First-principles data

At the r2SCAN level, orthorhombic Ca2Ir2O7 (space group Imma) shows a ΔHf of -1.8 eV/atom.